Computed values

Compound  Space group  Case  Functional  Result
FeB-type titanium monosilicide  -  (100) biaxial strain, ε = +0.8%  PET-MAD-S 1.6 (machine-learned potential)  lowest zone-center optical phonon frequency (negative if imaginary) 161.8 1/cm
TaAl3  Pm-3m  -  EAM (force field)  lowest zone-center optical phonon frequency (negative if imaginary) 144.4 1/cm
K2MgZrS4  P2/m, No. 10  -  DFT-PBEsol  lowest zone-center optical phonon frequency (negative if imaginary) 73.86 1/cm
Li2InBr3  P-4m2, No. 115  at 4 GPa  DFT (r2SCAN)  lowest zone-center optical phonon frequency (negative if imaginary) 30.91 1/cm; one-third of the trace of the high-frequency dielectric tensor 4.114; zero-frequency electronic refractive index (directional average) 2.028; n_e − n_o -0.146
Mg3Y4Al  P4/mmm, No. 123  -  hybrid DFT (HSE06)  lowest zone-center optical phonon frequency (negative if imaginary) 72.97 1/cm
Rh7Al  Fm-3m, No. 225  -  PET-MAD-S 1.6 (machine-learned potential)  lowest zone-center optical phonon frequency (negative if imaginary) 103.1 1/cm
Ti3Mo2  R-3m, No. 166  (0001) biaxial strain, ε = -1%  MACE-MPA-0 (machine-learned potential)  lowest zone-center optical phonon frequency (negative if imaginary) 167.2 1/cm
Ti2GaN  R-3m, No. 166  -  DFT (r2SCAN)  lowest zone-center optical phonon frequency (negative if imaginary) 133.8 1/cm
Ir5RhSi4  C2/m, No. 12  biaxially strained by +3.6% in the (001) plane, cell otherwise fixed  DFT (r2SCAN)  lowest zone-center optical phonon frequency (negative if imaginary) 56.94 1/cm
AgGaSiSe4  I-4, No. 82  -  PET-MAD-S 1.6 (machine-learned potential)  lowest zone-center optical phonon frequency (negative if imaginary) 48.21 1/cm
δ-AuSn  P63/mmc  -1% uniaxial strain along [0001]  GAM  lowest zone-center optical phonon frequency (negative if imaginary) 48.89 1/cm
SiN2  Pa-3, No. 205  ε_[110] = +1.5%, uniaxial  DFT (r2SCAN)  lowest zone-center optical phonon frequency (negative if imaginary) 411.4 1/cm; one-third of the trace of the high-frequency dielectric tensor 5.240; zero-frequency electronic refractive index (directional average) 2.289